Computed values

- clean (100) surface of TiN, etch step *Ti + *NH2 + HF(g) → *Ti-F + NH3(g) (HF turning NH2 into NH3; once the site has reacted with 2 HF), 1.16 nm² cell: RPBE//r2SCAN+rVV10 (remark: not checked against measurements; a barrierless path may exist; a higher saddle may lie on the way; its electronic state is in doubt; the saddle covers only a later part of the step; the saddle covers only part of the step) reverse activation energy from the adsorbed products 0.21 eV
- regular Si-O bond near the interface of nitrided SiO2 on 4H-SiC(11-20), 0.7 Å into the amorphous SiO2 from interface 1, total charge 0, reaction: Si-O + HF → Si-F + H-O: HISS (remark: one path at one site in one model; an end point may not be fully relaxed; the path dips below its end; not checked against measurements) barrier height for the reverse reaction 0.19 eV, energy of the final state relative to the initial state 0.99 eV
- AlN(10-10), with one NH2 on each top Al and one H on each top N, etch step *Al + *NH2 + HF(g) + HF(g) → *Al-F + HF(g) + NH3(g) (HF turning NH2 into NH3, with a second HF as the proton's relay), 0.93 nm² cell: rev-vdW-DF2//r2SCAN+rVV10 (remark: not checked against measurements; a higher saddle may lie on the way; the saddle covers only a later part of the step; the saddle covers only part of the step) reverse activation energy relative to the adsorbed products 0.04 eV
- GaN(0001), with OH on three in four of the top Ga atoms and H2O on the rest, reaction O-H* + Hf(NMe2)4 → O-Hf(NMe2)3* + HNMe2 (first ligand exchange), 1.05 nm² cell: RPBE//r2SCAN+rVV10 (remark: r2SCAN+rVV10 missed its lab check on barriers; a barrierless path may exist; a lower path may exist; other bonds change too; the polar slab has an unscreened field) reverse activation energy from the adsorbed products 1.43 eV
- an O vacancy near the interface of amorphous SiO2 on amorphous InGaZnO4 (model 2), 2.3 Å into the amorphous InGaZnO4 from interface 1, total charge +1, reaction: H in the O vacancy → the vacancy + H on a nearby anion: DFT-HSE06 (remark: one path at one site in one model; may include a change elsewhere in the stack; the products have a lower arrangement; the end differs between HSE06 and r2SCAN; not checked against measurements) barrier height for the reverse reaction 2.01 eV, energy of the final state relative to the initial state -0.50 eV
- α-cristobalite SiO2(101) terminated by 4.9 non-geminal single silanol groups per nm², reaction O-Zr(NMe2)3* → O-Zr(NMe2)(NMeCH2)* + HNMe2 (hydrogen transfer between ligands; following O-H* + Zr(NMe2)4 → O-Zr(NMe2)3* + HNMe2; the grafted Zr is bonded to one O and one OH of the surface), 1.63 nm² cell: ωB97M-V//r2SCAN+rVV10 (remark: not checked against measurements; a lower path may exist; other bonds change too) reverse activation energy from the adsorbed products 1.28 eV
- aminated monoclinic HfO2(001) with bridging NH2 at 3.8 per nm² and bridging OH at 3.8 per nm², etch step *Hf + *OH + HF(g) + NH3(g) → *Hf-F + H2O(g) + NH3(g) (HF turning OH into H2O, with NH3 as the proton's relay), 1.06 nm² cell: RPBE//r2SCAN+rVV10 (remark: not checked against measurements; other bonds change too; the barrier may be largely the molecule's release from another site; the surface is metastable, as it has a lower form) reverse activation energy from the adsorbed products 0.64 eV, overall activation energy with desorption included, taken as the largest climb from any state to a later one 0.54 eV
- Si dangling bond (three O back bonds) near the SiO2/Si(001) interface (model 2), 2.6 Å into the amorphous SiO2 from interface 1, total charge 0, reaction: Si-H + H2O → Si-OH + H2: HISS (remark: one path at one site in one model; the products have a lower arrangement; not checked against measurements) barrier height for the reverse reaction 2.71 eV, energy of the final state relative to the initial state -0.77 eV
- Si(001)-(2×1) with all other surface sites capped by H, reaction SiH3* → SiH* + H2(g) (elimination from an adsorbed fragment; the group's H leaves with one of its own H atoms) at the two atoms of one dimer (Ge-SiH3 and Ge-H), 2.36 nm² cell: r2SCAN+rVV10 (remark: not checked against measurements; other bonds change too) reverse activation energy from the adsorbed products 0.21 eV
- a Si dangling bond (backed by three Si) near the interface of HfO2/SiO2 on Si(001), 0.6 Å into the Si from interface 4, the lower (001) face of Si against SiO2, total charge 0, reaction: Si• + NH3 → Si-NH2 + H: RPBE (remark: one path at one site in one model; the released atom ends up bonded, not free; the bonds that change differ from those named; the products have a lower arrangement; not checked against measurements) barrier height for the reverse reaction 0.21 eV, energy of the final state relative to the initial state 1.16 eV
- amorphous InGaZnO4 with 6.9 OH groups per square nanometer, reaction O-H* + SiH3(NiPr2) → O-SiH3* + HNiPr2 (first ligand exchange), 1.16 nm² cell: r2SCAN+rVV10 (remark: this method missed its lab check on barriers; a higher saddle may lie on the way; one patch of a glass that a learned potential made; the by-product is still bonded) reverse activation energy from the adsorbed products 0.87 eV
- bare α-Al2O3(0001), etch step *OH + *OH → *O + H2O(g) (H2O forming from OH and a neighbouring OH; once the site has reacted with 2 HBr), 1.37 nm² cell: RPBE//r2SCAN+rVV10 (remark: not checked against measurements; the initial surface may have a lower form; the product is barely a minimum) reverse activation energy relative to the adsorbed products 0.04 eV
- bare (10-10) face of hexagonal wurtzite ZnO, ligand transfer O* + Hhfac → O-H* + hfac*, which hands hfac to a top Zn atom (originally bonded to 3 O), 1.34 nm² cell: ωB97M-V//r2SCAN+rVV10 (remark: not checked against measurements; a higher saddle may lie on the way; a lower path may exist; the saddle covers only a later part of the step; the saddle covers only part of the step; the saddle may be that of another motion) energy barrier for the back reaction 0.27 eV
- Si(100)-(2×1) slab fully H-capped at the dimers, one H per dimer atom, etch step F2(g) → 2 F (together on a further Si), with the surface's Si-Si and Si-H parted (the first reaction of F2 near the Si-Si dimer bond of (*Si)2(*SiH)SiF), 1.18 nm² cell: HSE06-D3(BJ)//r2SCAN+rVV10 (remark: r2SCAN+rVV10 missed its lab check on barriers; another bond may react more easily; other bonds change too; the saddle may be that of another motion) energy barrier for the back reaction 7.29 eV
- vacant O site near the boundary between non-crystalline Al2O3 and non-crystalline InGaZnO4, 2.5 Å into the amorphous InGaZnO4 from interface 2, total charge +1, reaction: H in the O vacancy → the vacancy + H on a nearby anion: DFT-HSE06 (remark: one path at one site in one model; a doubtful saddle; an end point may not be fully relaxed; may include a change elsewhere in the stack; no saddle lies above both ends; more than one step, with one saddle converged; the products have a lower arrangement; not checked against measurements) barrier height for the reverse reaction 0.00 eV
- a Ge dangling bond (backed by three Si) near the interface of SiO2 on relaxed Si0.75Ge0.25(001), 0.5 Å into the Si0.75Ge0.25 from interface 2, total charge 0, reaction: Ge• + H2 → Ge-H + H: RPBE (remark: one path at one site in one model; the released atom ends up bonded, not free; the same calculation in HSE06 missed its lab check) barrier height for the reverse reaction 0.74 eV